First-principles data

Compound, Symmetry, Method, Average volume per atom [Å³/atom]
Cl1 La1 Te1, P6_3mc, rev-vdW-DF2, 33.2
BaRaPdO3 (barium radium palladium oxide), C2/c, HSE06, 18.0
Cs1 H6 Rb1 Si1, F-43m, r2SCAN, 16.1
MoWN, Pmmn, HSE06, 11.8